According to PBEsol, neutral Fe on the Mn site in Fe$_{2}$MnTi$_{3}$ (space group P4/mmm) (vs. pure elements, 24 atoms/cell) has a defect formation enthalpy ΔH$_{f}$ of -0.43 eV.
At the PBEsol level, a neutral As-site vacancy in NaCl-type AsSn (32-site supercell, μ_Sn at the Sn-rich limit) (remark: doubtful) shows a defect formation enthalpy ΔH$_{f}$ of 0.92 eV.
According to LDA, a neutral As-site vacancy (site 2 of 3) in As$_{7}$Ga$_{4}$In$_{3}$ (space group R3) (vs. pure elements, 28 atoms/cell) (remark: doubtful: it includes the strain energy of another functional's geometry) has a defect formation enthalpy ΔH$_{f}$ of 3.50 eV.
According to r2SCAN+D3(BJ)-ATM, a neutral Br-site vacancy (23-fold site) in Br$_{2}$H$_{12}$Sr$_{7}$ (space group P-6) (vs. pure elements, 63 atoms/cell) (remark: doubtful: a label or description may not fit the structure that was computed) has a defect formation enthalpy ΔH$_{f}$ of 4.56 eV.
At the r2SCAN level, a neutral Mg vacancy in KLiMgO2 (space group C2/m) (30-atom cell, from the pure elements) shows a defect formation enthalpy ΔH$_{f}$ of 7.50 eV.
According to vdW-DF3-opt2, neutral Se on the Pb site (site 2 of 2) in Pb$_{6}$SSe$_{3}$Te$_{2}$ (space group C2/m) (vs. pure elements, 36 atoms/cell) (remark: doubtful: it includes the strain energy of another functional's geometry) has a defect formation enthalpy ΔH$_{f}$ of 1.86 eV.
According to LDA, a neutral La-site vacancy in Al$_{3}$Ge$_{2}$La$_{3}$Rh (space group P31m) (vs. pure elements, 27 atoms/cell) (remark: doubtful: it includes the strain energy of another functional's geometry) has a defect formation enthalpy ΔH$_{f}$ of 3.71 eV.
According to HSE06+D3(BJ), a neutral Hf-site vacancy (site 1 of 2) in Hf$_{2}$S$_{7}$SeSn$_{2}$ (space group P3m1) (vs. pure elements, 36 atoms/cell) (remark: doubtful: it includes the strain energy of another functional's geometry) has a defect formation enthalpy ΔH$_{f}$ of 7.80 eV.
At the PET-MAD-S 1.6 (machine-learned potential) level, a neutral Ru-site vacancy (next to 6 Al and 2 Ti) in Al$_{5}$Ru$_{6}$Ti (space group I4/mmm) (vs. pure elements, 24 atoms/cell) shows a defect formation enthalpy ΔH$_{f}$ of 1.65 eV.
At the PBEsol level, a neutral Te vacancy (next to 1 Hg and 3 Zn) in HgZn3SeTe3 (space group Amm2) (32-atom cell, from the pure elements) shows a defect formation enthalpy ΔH$_{f}$ of 1.59 eV.
According to SevenNet-0 (machine-learned potential), a neutral Ca-site vacancy in rorisite (CaClF) (space group P4/nmm) ((001) biaxial strain ε = +1.2%, 24-atom cell, relative to the pure elements) has a defect formation enthalpy ΔH$_{f}$ of 9.35 eV.
According to vdW-DF3-opt1, neutral Se on the S site (site 2 of 3) in MoS$_{3}$SeTa (space group R3m) (vs. pure elements, 24 atoms/cell) (remark: doubtful: it includes the strain energy of another functional's geometry) has a defect formation enthalpy ΔH$_{f}$ of 0.61 eV.
According to PET-OMAD-S (machine-learned potential), a neutral Ti-site vacancy in Te$_{4}$TiZr (space group P2/m) (vs. pure elements, 48 atoms/cell) (remark: doubtful: it includes the strain energy of another functional's geometry) has a defect formation enthalpy ΔH$_{f}$ of 3.77 eV.
According to r2SCAN+rVV10, a neutral B self-interstitial in B$_{2}$O$_{6}$PbZr (space group R-3) (vs. pure elements, 30 atoms/cell) (remark: doubtful: it includes the strain energy of another functional's geometry) has a defect formation enthalpy ΔH$_{f}$ of 3.71 eV.
At the r2SCAN level, a neutral As-site vacancy (4-fold site) in As$_{4}$Ca$_{3}$Cu$_{2}$Mn$_{2}$ (space group P-3m1) (vs. pure elements, 33 atoms/cell) shows a defect formation enthalpy ΔH$_{f}$ of 4.03 eV.
At the MS-B86bl level, a neutral Au self-interstitial in Au$_{4}$MgSi$_{3}$Sr$_{2}$ (space group P-4m2) (vs. pure elements, 40 atoms/cell) (remark: doubtful: it includes the strain energy of another functional's geometry) shows a defect formation enthalpy ΔH$_{f}$ of 1.71 eV.
According to r2SCAN, a neutral Sr-site vacancy in Fe$_{4}$LaO$_{12}$Sr$_{3}$ (space group Im-3m) (vs. pure elements, 40 atoms/cell) (remark: doubtful) has a defect formation enthalpy ΔH$_{f}$ of 7.71 eV.
At the HSE06 level, a neutral Cu-on-Sn antisite in BaCuSn (space group P-6m2) (24-atom cell, from the pure elements) (remark: doubtful: it includes the strain energy of another functional's geometry) shows a defect formation enthalpy ΔH$_{f}$ of 1.38 eV.
According to SevenNet-0 (machine-learned potential), neutral Zn on the Na site (site 1 of 2) in GeNa$_{2}$O$_{4}$Zn (space group Pc) (vs. pure elements, 32 atoms/cell) has a defect formation enthalpy ΔH$_{f}$ of 1.64 eV.
At the MACE-MPA-0 (machine-learned potential) level, a neutral Zn self-interstitial in La$_{5}$Zn$_{3}$ (space group P4/mmm) (32-site supercell, μ_Zn at the Zn-rich limit) (remark: doubtful) shows a defect formation enthalpy ΔH$_{f}$ of 0.40 eV.
At the r2SCAN+rVV10 level, a neutral Ti-site vacancy in MgPdTi (space group P4/nmm) (vs. pure elements, 54 atoms/cell) (remark: doubtful) shows a defect formation enthalpy ΔH$_{f}$ of 3.62 eV.
At the PET-OMAD-S (machine-learned potential) level, a neutral Sr-site vacancy in AlCa$_{2}$Sr (space group P4/mmm) (vs. pure elements, 32 atoms/cell) shows a defect formation enthalpy ΔH$_{f}$ of 0.49 eV.
According to r2SCAN, a neutral Ti-on-Pd antisite in TiPtPd (space group Pnma) (24-atom cell, from the pure elements) has a defect formation enthalpy ΔH$_{f}$ of 0.40 eV.
At the SevenNet-l3i5 (machine-learned potential) level, a neutral interstitial H atom in Rh$_{2}$Y$_{3}$ (space group R-3) (vs. pure elements, 30 atoms/cell) shows a defect formation enthalpy ΔH$_{f}$ of -0.73 eV.